Calculated properties

Task: estimate the evGW0@PBEsol result for La2Y2O4I3Br (I4mm) (on the lattice of La2Bi2O4I3Br).
Answer: theoretical minimum direct band gap 5.579 eV

Task: estimate the DFT (r2SCAN) result for cubic double perovskite ScPb₂TaO₆.
Answer: theoretical minimum direct band gap 3.068 eV

Q: What does DFT-LDA give for AuPbSeF (P4/nmm, tetragonal)?
A: The theoretical minimum direct band gap is 0.799 eV.

Task: estimate the DFT (PBEsol) result for Ba₂InGaO₅ (Cm, monoclinic) ((001) plane strained biaxially by -0.5%).
Answer: theoretical minimum direct band gap 2.211 eV